First-principles data

## InSe(0001) (R3m)/MgF2(101) (P4_2/mnm)
r²SCAN+rVV10 with HSE06 band edges results
VBO (InSe − MgF2): 4.61 eV
CBO (InSe − MgF2): -3.89 eV

## SrZn2As2(0001) (P-3m1) with a PbSe(111) (Fm-3m) overlayer
r²SCAN+rVV10 results
work of separation: 0.56 J/m^2
d_min (film–substrate): 2.59 Å
interface dipole (ID): -0.46 eV

## Ag3PS4(010) (Pmn2_1) with a KNdS2(0001) (R-3m) overlayer
r²SCAN+rVV10 results
work of separation: 0.21 J/m^2
d_min (film–substrate): 3.16 Å
interface dipole (ID): -1.08 eV

## GaSb0.8125As0.1875/Al0.0625Ga0.9375As0.5Sb0.5 heterojunction, coherently strained to (001)-oriented InP
HSE06 with spin–orbit coupling results
CBO (Al0.0625Ga0.9375As0.5Sb0.5 − GaSb0.8125As0.1875): -0.137 eV
VBO (GaSb0.8125As0.1875 − Al0.0625Ga0.9375As0.5Sb0.5): 0.331 eV
calculated band gap of GaSb0.8125As0.1875: 0.630 eV
calculated band gap of Al0.0625Ga0.9375As0.5Sb0.5: 0.824 eV

## Si(111) with a Zr3Si2 overlayer, with In segregation
r²SCAN with HSE06 band edges results
remark: this method failed its lab check
Schottky barrier height for electrons: 0.71 eV
Schottky barrier height for holes: 0.41 eV

## Im-3m V(110) on P42/nmc HfO2(100)
r²SCAN+rVV10 results
d_min (film–substrate): 1.94 Å
interface dipole (ID): 2.98 eV

## Fd-3m Ge(110) on P-4m2 Ga2AsP(100) [zincblende (110)], fit 3
r²SCAN+rVV10 results
remark: this method missed its lab check
VBO (Ge − Ga2AsP): 0.71 eV
CBO (Ge − Ga2AsP): -0.31 eV

## Ca-terminated CaZrO3(010) with a Fe(110) overlayer
r²SCAN+rVV10 results
interlayer distance at the interface: 2.40 Å

## I-42m Zr3GeO8(001) on I4/mmm CsAuCl3(001)
r²SCAN+rVV10 with HSE06 band edges results
VBO (Zr3GeO8 − CsAuCl3): -2.24 eV
CBO (Zr3GeO8 − CsAuCl3): 2.63 eV

## h-BN monolayer in contact with Al(111)
r²SCAN+rVV10 results
unrelaxed W_sep: 0.278 J/m^2
equilibrium interlayer distance d_eq: 3.704 Å
WF of the contact: 4.146 eV
VL shift on addition of the two-dimensional layer: -0.397 eV

## Hf3W on amorphous ZrO2
r²SCAN with HSE06 band edges results
remark: a learned potential made the glass; doubtful
Schottky barrier height for holes: 4.171 eV

## Zn2SnO4(011) (Imma) [spinel (111)]/InVO4(011) (Cmcm)
r²SCAN+rVV10 with HSE06 band edges results
VBO (Zn2SnO4 − InVO4): 1.41 eV
CBO (Zn2SnO4 − InVO4): -0.42 eV

## MoP(10-10) (P-6m2) with an YAg(100) (Pm-3m) overlayer
r²SCAN+rVV10 results
work of separation: 3.89 J/m^2
d_min (film–substrate): 2.70 Å
CPD: -2.00 eV

## I4/mmm In(110) on P4/ncc Sr3SiO5(101)
r²SCAN+rVV10 with HSE06 band edges results
remark: this method failed a lab check: a barrier's change between two metals on one substrate
Schottky barrier height for electrons: 2.73 eV
Schottky barrier height for holes: 2.88 eV

## P-doped NiSi(100)/Si(111) interface (P on Si site), 1.3×10¹⁴ per cm²
r2SCAN results
remark: an idealized interface; this method failed its lab check
Schottky barrier height for electrons, φ_Bn: 0.24 eV
Schottky barrier height for holes: 0.53 eV

## Hf5Si3 on Si(111), with segregated S
r²SCAN with HSE06 band edges results
remark: this method failed its lab check
Schottky barrier height for electrons: 0.49 eV
Schottky barrier height for holes: 0.63 eV